Simulation summary

Compound & Space group & System & Functional & Formation energy [eV/atom] \\
\hline
rhombohedral CePt$_{8}$ & R32 & - & r2SCAN meta-GGA & -0.5 \\
rhombohedral CuIn$_{31}$P$_{31}$I & R3m & no spin & r2SCAN+rVV10 & -0.3 \\
ErRh2Si3 & P6/mmm & - & DFT (PBEsol) & -0.9 \\
trigonal Bi$_{3}$SeBr$_{7}$ & P3m1 & - & r2SCAN meta-GGA & -0.8 \\
Sc5Hf5C2N8 & Cmmm & - & r2SCAN meta-GGA & -1.9 \\
orthorhombic NaPaO$_{3}$ & Pnma & - & r2SCAN meta-GGA & -3.3 \\
monoclinic Rb$_{2}$HgSe$_{2}$ & C2/m & - & r2SCAN+rVV10 & -1.0 \\
Pd7Te3 & C2/m & - & r2SCAN meta-GGA & -0.2 \\